Calculated properties

According to r2SCAN+rVV10, Y3Te2S2 (C2/m) has a real part of the dielectric constant at a wavelength of 633 nm of 5.9 and an ε″(633 nm) of 1.1.
According to r2SCAN meta-GGA, rhombohedral CHfOZr (R3m, no. 160) has a real part of the dielectric constant at a wavelength of 633 nm of -2.0 and an ε″(633 nm) of 9.1.
According to r2SCAN meta-GGA, tetragonal CuLa₂Ni₃Sb₄ (P-4m2, no. 115) has a real part of the dielectric constant at a wavelength of 633 nm of 2.3 and an ε″(633 nm) of 19.
At the r2SCAN meta-GGA level, Zr3Al3C (Fd-3m) shows a real part of the dielectric constant at a wavelength of 633 nm of 8.4 and an ε″(633 nm) of 17.
According to r2SCAN meta-GGA, orthorhombic LaPd₃Si (Imma, no. 74) has a real part of the dielectric constant at a wavelength of 633 nm of -0.28 and an ε″(633 nm) of 19.
At the r2SCAN meta-GGA level, SrAu3Si2 (C2/m) shows a real part of the dielectric constant at a wavelength of 633 nm of -5.5 and an ε″(633 nm) of 15.
At the r2SCAN+rVV10 level, monoclinic Bi₂GaMg₃ (C2/m, no. 12) shows a real part of the dielectric constant at a wavelength of 633 nm of 8.7 and an ε″(633 nm) of 34.
According to r2SCAN meta-GGA, cubic CuNi₂Sn (Fm-3m, no. 225) has a real part of the dielectric constant at a wavelength of 633 nm of -2.4 and an ε″(633 nm) of 9.6.
According to r2SCAN meta-GGA, MgIn2Sn5 (Imm2) has a real part of the dielectric constant at a wavelength of 633 nm of -41 and an ε″(633 nm) of 23.
At the r2SCAN meta-GGA level, orthorhombic Hf₄N₆Y (Cmcm, no. 63) shows a real part of the dielectric constant at a wavelength of 633 nm of 3.9 and an ε″(633 nm) of 0.91.
According to r2SCAN meta-GGA, orthorhombic B₄Ir₂Rh₃Y₂ (Fmmm, no. 69) has a real part of the dielectric constant at a wavelength of 633 nm of 4.0 and an ε″(633 nm) of 22.
At the r2SCAN meta-GGA level, NbPtAu (Cmcm) shows a real part of the dielectric constant at a wavelength of 633 nm of -6.1 and an ε″(633 nm) of 24.